{"formula": "gas-phase dissociation GaCl2(OMe)⁺ → GaCl2⁺ + OCH3", "xc": "ωB97M-V//ωB97X-D3(BJ)", "remark": "not checked against measurements", "dissociation energy (T = 0 K) [eV]": 1.69}
{"formula": "amorphous multicomponent oxide with In, Ga and Zn cations in a mole ratio of 1:1:2", "case": "In atom (bonded to 5 O; 3.79 Å from the defect) at an O vacancy holding one H (charge +1; as H on metal; the missing O was bonded to 1 Ga and 2 Zn; nearest metals Zn at 1.7 Å, Zn at 1.8 Å, Ga at 2.6 Å, Zn at 3.1 Å and Ga at 3.2 Å)", "xc": "r²SCAN", "remark": "such values missed their lab check, which had only other elements; a learned potential made the glass", "C_Q(¹¹⁵In) [MHz]": -300, "quadrupole asymmetry parameter η": 0.34}
{"formula": "an isolated pair of neutral S and Nb atoms", "case": "lowest electronic state found", "xc": "scalar-relativistic r2SCAN", "highest occupied molecular orbital energy at a separation of 1.1 Å [eV]": -3.28, "highest occupied molecular orbital energy at a separation of 1.2 Å [eV]": -3.41, "highest occupied molecular orbital energy at a separation of 1.3 Å [eV]": -3.78, "highest occupied molecular orbital energy at a separation of 1.4 Å [eV]": -3.73, "highest occupied molecular orbital energy at a separation of 1.5 Å [eV]": -3.66, "highest occupied molecular orbital energy at a separation of 1.6 Å [eV]": -3.69}
{"formula": "loss of one H atom from adsorbed CH3NC(CH3)NCH2 to the Rh(111) surface, leaving CH3NC(CH3)NCH* and H*", "xc": "harmonic transition-state theory on RPBE//rev-vdW-DF2", "log10(kf/s⁻¹) at 200 °C": 6.8, "log10(kf/s⁻¹) at 300 °C": 7.9, "log10(kf/s⁻¹) at 400 °C": 8.7, "log10 of the reverse rate coefficient in s⁻¹ per surface site at 300 °C, for unit coverages of the reacting species": 7.2, "log10 of the reaction probability per incident gas molecule at 300 °C": -0.1}
{"formula": "slab model of the tetragonal ZrO2 (100) surface (P42/nmc, free-standing, 8 cation layers)", "case": "indexed with a = 3.6 Å, b = 3.6 Å, c = 5.2 Å, 1 × (O → NH) per 37 Å² on each surface", "xc": "r2SCAN on r2SCAN+rVV10 geometries", "remark": "not checked against measurements; it may have no barrier to the lower form; only metastable", "E_surf (mean of both faces, relative to the crystal and free NH3 and H2O at 0 K) [J/m2]": 2.0, "energy measured from bulk monoclinic (P21/c) and reservoirs of free NH3 and H2O at 0 K [meV per cation]": 670.8}
{"formula": "fluorite CoSi2 Σ11 (113)[1-10] symmetric tilt boundary with Mn replacing Si", "case": "1.07 solute atoms/nm²", "xc": "LDA", "μ(Mn solute) [μB]": 3.09}
{"formula": "Al(C2H5)3Cl + Ti(CH3)Cl2 → Al(C2H5)2Cl + Ti(C2H5)(CH3)Cl2 reaction with all species adsorbed on Al-terminated Al3Ti(110)", "xc": "harmonic transition-state theory on r2SCAN+rVV10//rev-vdW-DF2", "remark": "the same calculation in rev-vdW-DF2 missed its lab check on barriers; may include the slab's own magnetism; the saddle is only one stage's, and another may be higher; the barrier may be too low, as DFT didn't follow the whole path; DFT didn't follow the whole path", "200 °C forward rate constant per site at unit coverages, log10(k/s⁻¹)": 5.7, "300 °C forward rate constant per site at unit coverages, log10(k/s⁻¹)": 6.7, "400 °C forward rate constant per site at unit coverages, log10(k/s⁻¹)": 7.4}
{"formula": "Si–Si bond scission by aqueous OH⁻ in SiH(GeH3)(SiH3)-SiH3 (SiGe cluster model)", "case": "associative pathway, 3 additional explicit waters, etchant concentration 1 mol/L", "xc": "r2SCAN-D4/SMD//B3LYP-D4", "remark": "this method missed its lab check; the change with temperature is unreliable", "log10 of the reaction rate per bond in 1/s from the Eyring equation at 80 °C with 1 M etchant": 1.6}
{"formula": "Cu", "sg": "Fm-3m", "case": "H-H pair (interstitial H), 108-site supercell, 4.38 Å apart, sharing no host neighbours, each H beside 6 Cu", "xc": "r²SCAN", "remark": "not checked against measurements", "binding energy Eb (positive values indicate an attractive interaction) [eV]": 0.007}
{"formula": "(Mg, Ta)-codoped AlN in the rocksalt structure (4.17% and 2.08% of cation sites, respectively)", "case": "no applied stress, one SQS realization with cell contents Al45Mg2TaN48", "xc": "LDA", "remark": "the same calculation in r2SCAN+rVV10 missed its lab check", "ΔE vs. wurtzite (B4) [meV per formula unit]": 161.7}
{"formula": "gas-phase dissociative ionization e⁻ + WCl5(NEtMe) → WCl5 + NEtMe⁺ (rearranged) + 2 e⁻", "xc": "PBE0-D3(BJ)//ωB97X-D3(BJ)", "remark": "not checked against measurements", "thermochemical threshold at 0 K [eV]": 7.37}
{"formula": "Ge-Si bond oxidation by H2O2(aq) (SiGe under native oxide, cluster model Ge(OSiH3)2(SiH3)-SiH3)", "case": "with 3 extra water molecules treated explicitly, 1 mol L⁻¹ etchant, oxidation via a multistep mechanism", "xc": "LC-ωPBE-D3(BJ)/SMD//B3LYP-D4", "remark": "this method missed its lab check", "Gibbs free energy of the reactant complex relative to the separated reactants at 25 °C [kJ mol⁻¹]": 22.7, "Gibbs energy of the first transition state relative to the separated reactants (Si-O forms, Ge-Si breaks and H transfer, 25 °C) [kJ/mol]": 108.9, "free-energy change at 25 °C from the separated reactants to the intermediate with the bond broken and the site left vacant [kJ mol⁻¹]": 84.5, "Gibbs energy of the second transition state relative to the separated reactants (Ge-O forms, O-O breaks and 2 H transfers, 25 °C) [kJ/mol]": 114.1, "G_rel of the product complex (25 °C, reference: infinitely separated reactants) [kJ mol⁻¹]": -422.6}
{"formula": "reaction Mo(PhEt)2* → Mo(PhEt)* + PhEt* on Mo(321)", "case": "PhEt: ethylbenzene", "xc": "r2SCAN+rVV10//rev-vdW-DF2", "remark": "this method puts whole depositions too far uphill", "ΔE of reaction with adsorbates at infinite separation [eV]": -0.58}
{"formula": "silicon", "sg": "Fd-3m, No. 227", "case": "cleavage on the (111) plane, split where the atomic layer spacing is 2.36 Å", "xc": "r²SCAN", "remark": "not checked against measurements", "relaxed W_sep (1×1 cell, total for the two surfaces) [J/m2]": 3.14, "unrelaxed work of separation (both surfaces combined) [J/m2]": 3.20, "σ_max of the rigid traction–separation curve [GPa]": 22.3, "opening δ at σ_max [Å]": 0.6, "unrelaxed cleavage energy per broken bond [eV]": 2.56}
{"formula": "underdense amorphous InGaZnO4 of density 5.53 g/cm³", "case": "O atom (bonded to 2 In, 1 Ga and 1 Zn at 1.89 to 2.16 Å), undefected host, quenched structure no. 4", "xc": "HSE06 on r2SCAN geometries", "remark": "such values missed their lab check; a learned potential made the glass", "nuclear quadrupole coupling constant C_Q of ¹⁷O [MHz]": 0.83}
{"formula": "appearance of Br⁺ from gaseous MoO2ClBr under electron impact (co-products: MoO2Cl + 2 e⁻)", "xc": "r2SCAN-D4//ωB97X-D3(BJ)", "remark": "not checked against measurements", "thermochemical threshold at 0 K [eV]": 15.60}
{"formula": "the gas-phase oxidative addition Ir(hfac)(CO) + H2 → IrH2(hfac)(CO)", "case": "hfac: hexafluoroacetylacetonate", "xc": "PW6B95-D3(BJ)//ωB97X-D3(BJ)", "remark": "the same calculation in ωB97M-V missed its lab check on transition metals' reaction enthalpies", "298 K reaction enthalpy [kJ mol⁻¹]": -183.3}
{"formula": "gas-phase dissociation SnF4(OMe2)⁻ (in loosely held pieces) → SnF3(OMe2)⁻ (as loosely held pieces) + F", "xc": "ωB97M-V//ωB97X-D3(BJ)", "remark": "not checked against measurements", "dissociation energy (T = 0 K) [eV]": 2.79}
{"formula": "Si dangling bond with three Si back-bonds in the near-interface region of Si(001) covered by HfO2", "case": "0.7 Å into the Si from interface 2, the lower (001) face of Si against HfO2, total charge 0, reaction: Si• + H2O → Si-OH + H", "xc": "r²SCAN", "remark": "one path at one site in one model; the released atom ends up bonded, not free; an end point may not be fully relaxed; more than one step, with one saddle converged; the path dips below its end; not checked against measurements", "backward barrier [eV]": 0.73}
{"formula": "MgSiO3 with an amorphous structure", "case": "reaction Si-O + NH3 → Si-NH2 + H-O of one molecule with one Si-O bond, one typical site, d(Si–O) = 1.61 Å, ∠Si–O–X = 82°, 99° and 113° to this bond, attacked Si coordination 4 O, leaving O coordination 1 Si + 3 Mg", "xc": "PBE0-D3(BJ) on r2SCAN+rVV10 geometries", "remark": "the same calculation in r2SCAN+rVV10 missed its lab check on reaction energies; a learned potential made the glass; other bonds change too; the search is unsure in glasses with a metal; the attacked bond doesn't fully break", "energy change on reaction, starting from the free gas and the gas-free glass (negative when favoured) [eV]": 1.28}
{"formula": "zinc-blende SiGe", "sg": "F-43m", "case": "C on Si's site next to a vacancy of Si, an ordered alloy, charge +1, spin 1/2, about Cs symmetry, nucleus: Ge with 1 C at 2.07 Å and 2 Si at 2.47 Å, with the most spin", "xc": "PBEsol on HSE06 geometries", "remark": "sensitive to the k-mesh; the isotropic part lacks core polarization", "isotropic hyperfine coupling A_iso of the ⁷³Ge nucleus [MHz]": -100, "⁷³Ge dipolar hyperfine constant T (A∥ = a_iso + 2T) [MHz]": -10.8}
{"formula": "TiSi2(131) surface step CH3Cl(ad) → CH3(ad) + Cl(ad) (Strukturbericht C54, Si/Ti-terminated, cell edges a < b < c)", "xc": "r2SCAN+rVV10//rev-vdW-DF2", "remark": "not checked against measurements", "ΔE of reaction with adsorbates at infinite separation [eV]": -1.91}
{"formula": "loss of one H atom from adsorbed CH3CH2CH2CH to the Ru(10-11) surface, leaving CH3CH2CH2C* and H*", "xc": "RPBE//rev-vdW-DF2", "remark": "not checked against measurements", "ΔE of reaction with adsorbates at infinite separation [eV]": -0.73}
{"formula": "AlH(CH3)* → AlH* + CH3* on Al-terminated γ-TiAl(110)", "xc": "r2SCAN+rVV10//rev-vdW-DF2", "remark": "this method puts whole depositions too far uphill; the slab's lower magnetic state isn't used", "ΔE of reaction with adsorbates at infinite separation [eV]": 0.49}